formula & case & method & remark & transition level below conduction band (+2/0, between each charge's most stable site) [eV] \\
\hline
low-density amorphous InGaZnO$_{4}$ (5.24 g/cm³) with an O vacancy & 168-atom sample no. 6 & r2SCAN meta-GGA & a learned potential made the glass; not checked against measurements; the RPA puts such levels lower in energy & -0.14 \\